Computed values

magnesium iron aluminum oxide MgFeAlO4 (space group #91) / r2SCAN+U / specific isochoric heat capacity cv at T = 298 K: 0.722 J g⁻¹ K⁻¹
calcium manganese selenide Ca5MnSe6 (space group #12) / r2SCAN+rVV10 / specific isochoric heat capacity cv at T = 298 K: 0.391 J g⁻¹ K⁻¹
LaAgOSe (space group #129) / r2SCAN / specific isochoric heat capacity cv at T = 298 K: 0.270 J g⁻¹ K⁻¹
lithium strontium gallium nitride LiSrGaN2 (space group #12) / r2SCAN / specific isochoric heat capacity cv at T = 298 K: 0.508 J g⁻¹ K⁻¹